{"compound": "ZrAu4Zn3", "space_group": "P4/mmm", "method": "HSE06", "computed bandgap [eV]": 0.00}
{"compound": "Cu3Au-type PtNi3", "system": "+1% biaxial strain in the (110) plane", "method": "LDA", "DOS near E_F (about ±0.2 eV) [states/eV per atom]": 1.775, "average v_F [10⁵ m/s]": 2.383, "spin polarisation of the electronic states near the Fermi level [%]": -48.79, "highest spin magnetic moment among all atomic sites [μB]": 0.560, "strain-induced change in total energy [meV/atom]": 3.152, "mean in-plane normal stress in the tension-positive convention [GPa]": 4.425}
{"compound": "Cs2MgBrClI2", "space_group": "Immm, No. 71", "method": "r2SCAN", "remark": "without LO-TO splitting", "highest Γ-point phonon frequency [1/cm]": 203}
{"compound": "Ta2V2Si4Sb3P", "space_group": "I4mm, No. 107", "method": "r2SCAN", "ρ [g/cc]": 8.126, "average nearest-neighbor distance [angstrom]": 2.619, "lattice parameter along the a axis [angstrom]": 5.010, "c-axis lattice parameter [angstrom]": 15.83, "mean nearest-neighbour (NN) distance of antimony for a coordination number of 4 [angstrom]": 2.771, "mean nearest-neighbour (NN) distance of phosphorus for a coordination number of 4 [angstrom]": 2.683}